First-principles data

DD-r2SCANH predicts that LaBi2O4Br (P4/mmm) has a calculated band gap of 2.6 eV.